Computed values

formula; space group; functional; result
Pd4AgTe; P21/m; r²SCAN; "mean Bader basin volume (Pd) 16.5 Å³; mean Bader basin volume (Ag) 15.9 Å³; mean Bader basin volume (Te) 20.6 Å³"
YO(OH); P21/m; r2SCAN + spin-orbit coupling; "valence spin splitting 0.00 meV; valence spin splitting coefficient α 0.00 eV Å; conduction spin splitting 0.00 meV; conduction spin splitting coefficient α 0.00 eV Å"